Computed values

[GW (G0W0 from r2SCAN)] GaTeCl (space group Pnnm), start: r²SCAN: computed band gap E_g = 3.54 eV
[r2SCAN] HfTi2 (space group P6/mmm): largest atomic magnetic moment = 0.71 μ_B, unsigned degree of spin polarisation at E_F = 0.0 %
[r2SCAN] Y₂ON (space group I4₁/amd): logarithmic average phonon frequency ω_log = 34.0 meV, λ_L (clean limit, r2SCAN) = 40 nm, coherence length ξ of the defect-free superconductor calculated with the r2SCAN functional = 958 nm, electron–phonon coupling constant times mean square phonon energy in r2SCAN = 629 meV²
[HSE06] AgLuTe₂ (space group P-42₁m): computed smallest direct gap = 1.46 eV